- antipolar orthorhombic (Pbca) ZrO2 with Mg on 3.12% of the cation sites and compensating vacancies on 1.56% of the O sites, clamped to the polar phase's (001) plane at +3% biaxial strain, in its own lowest orientation, one quasi-random Zr31MgO63 cell: r2SCAN+rVV10 average QTAIM atomic charge of Mg 1.77 e, average QTAIM atomic charge of Zr 2.69 e, average QTAIM atomic charge of O -1.35 e